First-principles data

Q: What does PBE give for ordered Zn0.5Cd0.5Se0.5S0.25Te0.25 [Pmm2]?
A: The energy of mixing from Cd4Se2STe and Zn4Se2STe in the Pmm2 structure is 16.93 meV/atom.

Q: What does PBE give for the (001) surface of FeNiSi2 [P21] (4.5 Å film) (remark: doubtful)?
A: The ionization potential is 4.87 eV.

Q: What does SCC-DFTB (tight binding) give for the Ag(110) surface (t_film = 4.2 Å)?
A: The density of states within about 0.2 eV of the Fermi level is 0.400 states/eV per atom.

Task: estimate the SCAN result for a (010)-oriented surface of titanium tin oxide (TiSnO4) [Cmmm] (t_film = 10.1 Å).
Answer: ionization potential 7.50 eV

Q: What does r²SCAN+D4 give for the Te-I(0001) surface (t_film = 9.9 Å) (remark: doubtful: it includes the strain energy of another functional's geometry)?
A: The surface energy is 0.47 J/m².

Task: estimate the PBEsol result for the (010) surface of TiW7 [Cmmm] (8.9 Å film).
Answer: density of states within about 0.2 eV of the Fermi level 0.821 states/eV per atom

Task: estimate the SevenNet-l3i5 (machine-learned potential) result for the Co-Ir-Ag-Cu compound Co8IrAg2Cu [Pm].
Answer: shear modulus (Hill average) 50.15 GPa, Young's modulus (Hill average) 137.4 GPa and highest zone-centre vibration of the computed cell 310.9 cm⁻¹

Q: What does r2SCAN give for Fe_Ti in barium tin titanium oxide (Ba2SnTiO6) [Fm-3m] (1 out of 4)?
A: The net spin moment of the cell is 4 μB and the largest spin moment on one atom is 3.368 μB.

Q: What does HSE06@PBE give for the ZnSiN2(11-20) surface [R3m] (t_film = 9.3 Å)?
A: The computed smallest direct gap is 2.478 eV.

Task: estimate the r2SCAN result for galena (PbS).
Answer: computed band gap 0.68 eV
Experiment gives it a band gap of 0.41 eV (cubic, 298 K).

Q: What does r2SCAN give for the Pt2Mo-type VNi2(010) surface (t_film = 3.5 Å)?
A: The density of states within about 0.2 eV of the Fermi level is 1.893 states/eV per atom.

Task: estimate the r2SCAN result for the Li4NH(110) surface [I41/a] (t_film = 5.1 Å).
Answer: electron affinity 1.42 eV

Task: estimate the r²SCAN+D3(BJ) result for a two-dimensional (2D) nanosheet of InSb2S4Cl [C2/m] (1L).
Answer: electron affinity 4.35 eV

Task: estimate the PBE result for the NaTl-type LiZn(111) surface (t_film = 14.0 Å).
Answer: surface energy 1.30 J/m²

Task: estimate the PBEsol result for Ga_Si in ZrSiS [P4/nmm] (25% Ga doping).
Answer: computed gap between filled and empty levels 0.000 eV

Q: What does LAK give for the CuPt-type In0.5Al0.5P(11-20) surface (t_film = 4.1 Å) (remark: doubtful: it includes the strain energy of another functional's geometry)?
A: The surface energy is 0.67 J/m².